DFT results

## Au6 Sc1 Zn8 (R-3)
DFT-r2SCAN results
maximum ρλ over the transport axes: 20.8 ×10⁻¹⁶ Ω m²

## Fr3 Mo1 S4 (Pmmn)
r2SCAN+rVV10 results
maximum ρλ over the transport axes: 438 ×10⁻¹⁶ Ω m²
transport spin polarization: 100 %

## Cu1 Fe1 Ni1 (P4/nmm)
DFT-r2SCAN results
maximum ρλ over the transport axes: 24.4 ×10⁻¹⁶ Ω m²

## ScMn6P4 (P-6m2)
DFT-r2SCAN results
maximum ρλ over the transport axes: 39.4 ×10⁻¹⁶ Ω m²

## K4Ce3InS8 (R-3m)
r2SCAN+rVV10 results
maximum ρλ over the transport axes: 998 ×10⁻¹⁶ Ω m²
transport spin polarization: 1 %

## Cu1 Mg2 Pt5 (I4/mmm)
DFT-r2SCAN results
maximum ρλ over the transport axes: 9.89 ×10⁻¹⁶ Ω m²

## PrPd2Ge (Pnma)
DFT-r2SCAN results
maximum ρλ over the transport axes: 56.9 ×10⁻¹⁶ Ω m²

## Ba2 Ga1 Pt6 Sb1 (C2/m)
DFT-r2SCAN results
maximum ρλ over the transport axes: 59.9 ×10⁻¹⁶ Ω m²

## Li1 Mg1 Pb2 (P4/mmm)
DFT-r2SCAN results
maximum ρλ over the transport axes: 9.83 ×10⁻¹⁶ Ω m²

## TaAu3 (P-6m2)
DFT-r2SCAN results
maximum ρλ over the transport axes: 14.4 ×10⁻¹⁶ Ω m²

## Ga1 Ir1 Rh1 Sc1 (Pmmm)
DFT-r2SCAN results
maximum ρλ over the transport axes: 47.8 ×10⁻¹⁶ Ω m²

## Cr1 Ru1 Zn1 (I4mm)
DFT-r2SCAN results
maximum ρλ over the transport axes: 177 ×10⁻¹⁶ Ω m²

## Rh1 Sn1 Y2 (P21/m)
DFT-r2SCAN results
maximum ρλ over the transport axes: 62.4 ×10⁻¹⁶ Ω m²

## C1 Co1 Zr1 (P-62m)
DFT-r2SCAN results
maximum ρλ over the transport axes: 43.2 ×10⁻¹⁶ Ω m²

## MnAs4 (C2/m)
DFT-r2SCAN results
maximum ρλ over the transport axes: 126 ×10⁻¹⁶ Ω m²

## Ga1 Ge1 Ir4 Zn2 (P4/mmm)
DFT-r2SCAN results
maximum ρλ over the transport axes: 17.9 ×10⁻¹⁶ Ω m²

## Mn4Ir2GaSi (P-4m2)
DFT-r2SCAN results
maximum ρλ over the transport axes: 29.6 ×10⁻¹⁶ Ω m²
transport spin polarization: 78 %

## Ba1 In2 Ni1 (Cmcm)
DFT-r2SCAN results
maximum ρλ over the transport axes: 25.1 ×10⁻¹⁶ Ω m²

## Si1 Sn1 Zr4 (P4/mcc)
DFT-r2SCAN results
maximum ρλ over the transport axes: 33.1 ×10⁻¹⁶ Ω m²

## Ag3 Ca6 Zn1 (P21/m)
DFT-r2SCAN results
maximum ρλ over the transport axes: 34.3 ×10⁻¹⁶ Ω m²

## Ir2 Ni1 Rh9 (P4/mmm)
DFT-r2SCAN results
maximum ρλ over the transport axes: 11.4 ×10⁻¹⁶ Ω m²

## Al6 Ca1 Ga2 (P4/mmm)
DFT-r2SCAN results
maximum ρλ over the transport axes: 19.9 ×10⁻¹⁶ Ω m²

## Ag1 Ir2 La2 (Immm)
DFT-r2SCAN results
maximum ρλ over the transport axes: 22.3 ×10⁻¹⁶ Ω m²

## Ca1 La2 S4 Y1 (P2/m)
DFT-r2SCAN results
maximum ρλ over the transport axes: 19.5 ×10⁻¹⁶ Ω m²